Calculated properties

Crystal	Symmetry	System	Functional	Remark	Density of states within about 0.2 eV of the Fermi energy [states/eV per atom]
SrAg5In	I-4m2	-	vdW-DF-C09	-	0.364
CoCu4Al5	C2/m	(1 0 0) surface plane, thickness t = 10.0 Å	r2SCAN meta-GGA	doubtful	0.421